Simulation summary

When Na$_{2}$LaAcS$_{4}$ (No. 166) is calculated with r2SCAN+rVV10, the magnetic moment is 0.00 μB per atom.
When CsNa2NbSe4 (I-42m) is calculated with PBE, the magnetic moment is 0.00 μB per atom.
When antiperovskite MgCo$_{3}$C is calculated with r2SCAN, the magnetic moment is 0.00 μB per atom.
When As3POS5 (Cm) is calculated with r2SCAN+D4, the magnetic moment is 0.00 μB per atom.
We ran r2SCAN on Na$_{2}$RhO$_{3}$ (No. 12) (remark: the magnetic order is undecided) and found that its magnetic moment is 0.17 μB per atom.
When BeCrO$_{4}$ (No. 82) is calculated with r2SCAN+U, the magnetic moment is 0.00 μB per atom.
When Cu$_{4}$NiO$_{5}$ (No. 44) is calculated with r2SCAN, the magnetic moment is 0.00 μB per atom.
When EuNi$_{2}$Si$_{2}$ (No. 139) is calculated with PBE, the magnetic moment is 0.00 μB per atom.
When YPd$_{2}$Si$_{2}$ (No. 139) is calculated with r2SCAN, the magnetic moment is 0.00 μB per atom.
We ran r2SCAN on LaYOs$_{4}$P$_{4}$ (No. 123) and found that its magnetic moment is 0.00 μB per atom.
We ran r2SCAN on La6Ir2Al (Immm) and found that its magnetic moment is 0.00 μB per atom.
When Co2FeGa (Pm-3m) is calculated with PBE, the magnetic moment is 1.25 μB per atom. Experimentally, Co2FeGa (Fm-3m) has a saturation moment per atom of 1.3 μB (low temperature compared to Tc, SQUID magnetometry).